DFT results

Within r2SCAN, Cl on Sb's site in zinc-blende GaSb [F-43m] (charge +2) (remark: rough, as an atom is too loosely held to be harmonic) is found to have a Cl–Ga stretching force constant for the 2 nearest Ga neighbors of -0.1 eV/Å² and a Cl–Ga bond-stretching force constant k (3rd–4th closest Ga atoms) of -0.6 eV/Å².